DFT results

[Stillinger-Weber (force field)] CdZn4Se5 in I-4m2, +2.4% (001) biaxial strain: volume = 24.3 Å³ per atom
[DFT (r2SCAN)] PtAgCuAl in Pmmm (remark: doubtful): lattice constant a = 3.553 Å
[MACE-MPA-0 (machine-learned potential)] Na2TaNbO6 in Amm2, uniaxially strained by +2.4% along [010]: energy relative to the unstrained cell = 3.950 meV/atom, uniaxial stress, positive in tension = 3.994 GPa
[DFT (PBEsol)] TaNbRu2 in P4/mmm, (001) plane strained biaxially by +2.25%, remaining dimensions unchanged: mean distance to the nearest neighbour = 2.732 Å, shortest distance from Ta to its first shell of neighbours = 2.693 Å, longest distance from Ta to its first shell of neighbours = 2.693 Å